{"compound": "BaSiO₃ (barium metasilicate)", "space_group": "#19", "system": "nitrogen-for-oxygen substitution", "method": "the study of a defect (r2SCAN, against HSE06's band edges)", "defect's formation energy in mid-gap, under the growth that favours it [eV]": 1.53}
{"compound": "Be₅Cu₁₂Ge₆PbSe₂₄", "space_group": "#5", "method": "HSE", "density [g/cm³]": 5.45, "energy above competing phases [meV/atom]": 42}